Calculated properties

With HSE06, we obtain for a nearest-neighbor O_N–C_N pair in zinc-blende BN (charge +1, spin 1/2, about C1 symmetry, nucleus: B with 3 N at 1.56 to 1.59 Å and 1 C at 1.57 Å, 1.57 Å from the atom with the most spin) (remark: in a test radical the isotropic part was over 25% off the all-electron value) a smallest-magnitude principal value of the ¹¹B hyperfine tensor of -6.65 MHz, an intermediate-magnitude principal value of A(¹¹B) of -12.6 MHz, a ¹¹B principal hyperfine component A_zz (largest in magnitude) of -13.7 MHz and a part of the ¹¹B hyperfine constant a_iso due to core-electron spin polarization of 0.34 MHz.